Calculated properties

formula, symmetry, functional, V/N [Å^3/atom]
CdGaPS, R3m, r2SCAN+rVV10, 22.2